formula  case  functional  remark  total Bader charge of the molecule [e]  molecular spin moment ratio μ_mol/μ_free  internuclear distance of the molecule's bond [angstrom]  max. glass-atom displacement [angstrom]  energy cost of deforming the glass [eV]
vitreous SiO₂  one triplet O2 molecule, static structure, most stable location in one simulation box, center-to-nearest-atom distance in undisturbed glass: 3.25 Å, shortest O···O contact: 3.23 Å  r²SCAN+rVV10  a learned potential made the glass; the search can miss sites where the gas takes an electron or reacts  0.00  1  1.225  0.02  0.00